DFT results

1. Rb₂LiSbCl₆ [Fm3̄m]: HSE06 calculated Eg 3.73 eV
2. CaMgS₂ [P3m1]: HSE06 calculated Eg 3.76 eV
3. Cs₃Hg₂MnCl₉ [R3̄m]: HSE06 calculated Eg 2.20 eV
4. Pb₂Bi₂Se₅ [P3̄m1]: HSE06 calculated Eg 0.92 eV
5. UMn2Ge2 [I4/mmm]: r²SCAN calculated Eg 0.00 eV; vs measured: band gap 0 eV (ThCr2Si2 type, a metal, no gap)
6. Ag4Ge [I4/m]: r²SCAN calculated Eg 0.00 eV; vs measured: Ag4Ge (phase not stated): band gap 0 eV (a metal, no gap)
7. NbPdGe [Pnma]: r²SCAN calculated Eg 0.00 eV
8. RuCuAl₂ [P4/mmm]: r²SCAN calculated Eg 0.00 eV
9. InAsS3 [Cmc21]: HSE06 calculated Eg 1.51 eV
10. MgZrO₃ [R3c]: DD-r2SCANH with spin-orbit coupling calculated Eg 7.60 eV
11. tetragonal SrBi₂Ta₂O₉: HSE06 calculated Eg 3.50 eV; vs measured: SrBi2Ta2O9 (Cmc21): band gap 3.94 eV (photoconductivity)
12. BaSrTi2O6 [P4/mmm]: HSE06 calculated Eg 3.27 eV; vs measured: Ba0.5Sr0.5TiO3 (alloy, Pm-3m): optical gap 3.96 eV (film)
13. ZnTe [F-43m]: DD-RSH-CAM with spin-orbit coupling calculated Eg 2.50 eV; vs measured: band gap 2.26 eV (bulk)
14. AgHg2AlSe4 [I-42m]: r²SCAN calculated Eg 0.42 eV
15. Lu15BiZr16O56 [C2]: HSE06 calculated Eg 4.97 eV
16. Cu2GeTeS2 [Cm]: HSE06 calculated Eg 0.00 eV
17. La(CN₂)Cl [P2₁/m]: HSE06 calculated Eg 4.67 eV
18. GaOF [P4₁2₁2]: HSE06 calculated Eg 5.07 eV
19. Mn₃Pd₅Sn₂ [R3̄m]: r²SCAN calculated Eg 0.00 eV
20. La₁₅Ni₈O₃₂ [Cm]: r2SCAN+U calculated Eg 0.00 eV
21. Sc2Ni3Ru [P63/mmc]: r²SCAN calculated Eg 0.00 eV
22. CsTl₃Se₂ [C2/m]: r²SCAN calculated Eg 1.02 eV
23. Ba₃W₂O₉ [R3̄m]: DD-r2SCANH with spin-orbit coupling calculated Eg 4.88 eV
24. BaMg₂O₃ [Immm]: HSE06 calculated Eg 4.70 eV
25. HgZn2SeS2 [Cmc21]: HSE06 calculated Eg 1.91 eV
26. HgGa₂Se₂ [R3̄m]: HSE06 calculated Eg 1.73 eV
27. WS₂ [R3m]: HSE06+D3 calculated Eg 1.32 eV; vs measured: optical gap 2.07 eV (3R)
28. InVO4 [I-4]: r2SCAN+rVV10 calculated Eg 3.51 eV
29. ordered Hg₀.₈Cd₀.₂S [P3m1]: HSE06 calculated Eg 0.66 eV
30. ordered Mg₀.₇₅Hg₀.₂₅S [I4̄2m]: HSE06 calculated Eg 3.17 eV
31. ordered Ga₀.₂₅Al₀.₇₅As [I4̄3m]: HSE06 calculated Eg 2.08 eV; vs measured: Ga0.25Al0.75As (alloy, F-43m): band gap 2.0 eV (300 K, indirect, Schottky barrier photoresponse)
32. HgCd3Te4 [P-43m]: r2SCANh calculated Eg 1.17 eV; vs measured: Cd0.75Hg0.25Te (alloy, F-43m): optical gap 1.15 eV (film, electrodeposited as x = 0.72, annealed at 300 C with Hg loss, optical absorption)